DFT results

formula  space group  functional  density of states at the Fermi energy [per eV per atom]
V12Au3Ge  Pmmm  DFT (r2SCAN)  0.89
ZrZn11Al  C2/m  DFT (r2SCAN)  0.24
LiPd5Tl2  I4/mmm  DFT (r2SCAN)  0.41
La3Pd6Zn2  Im-3m  DFT (r2SCAN)  0.46
Ba3Ag2As4  C2/m  r2SCAN+rVV10  0.096
La12Ni5Bi  Immm  DFT (r2SCAN)  0.91
SrPt4Si4  I422  DFT (r2SCAN)  0.14
Ni12SiB5  Immm  DFT (r2SCAN)  0.50
Sr2MnRh3As4  P-4m2  DFT (r2SCAN)  0.54
TiSb2  I4/mcm  DFT (r2SCAN)  0.18
AgAlSbS4  Imma  DFT (r2SCAN)  0.31
Mg2Zr3Pd3  P63/mcm  DFT (r2SCAN)  1.02
Y2Ir2Ag  Immm  DFT (r2SCAN)  0.49
Ag2Au3  C2/m  DFT (r2SCAN)  0.24
Sr4IrGa  C2/c  DFT (r2SCAN)  0.34
CaBiRhO6  P-31c  DFT (r2SCAN)  0.23
La2RuSe  P4mm  r2SCAN+rVV10  0.22
Zr3MnN  Cmcm  DFT (r2SCAN)  0.69
Ti3V3Sn2  R32  DFT (r2SCAN)  0.86
Ba2In2Sb2P  P-1  r2SCAN+rVV10  0.22
MgCo3B2  P6422  DFT (r2SCAN)  0.34
Ta4SnGeC2  P-6m2  DFT (r2SCAN)  0.34
Cs(NH3)2Te  C2/c  r2SCAN+rVV10  0.013
AuAsTe  Cm  r2SCAN+rVV10  0.32
Y3TiFe8  R3m  DFT (r2SCAN)  0.47
La2PdSn8  P4/mmm  DFT (r2SCAN)  0.57
LaMg16Al12  R3m  DFT (r2SCAN)  0.30
ScPd2Au6  C2/m  DFT (r2SCAN)  0.29
Pd15PtSn4  P4/mmm  DFT (r2SCAN)  0.36
Ti2NH  P3m1  DFT (r2SCAN)  0.25
CaAg8Te6  R-3  r2SCAN+rVV10  0.50
Sr2NiRh3Sb4  P-4m2  DFT (r2SCAN)  0.55